HfAu₅Zn₄(110) surface [P4/mmm], 8.8 Å film by HSE12 (remark: doubtful: it includes the strain energy of another functional's geometry) => surface energy 1.07 J/m2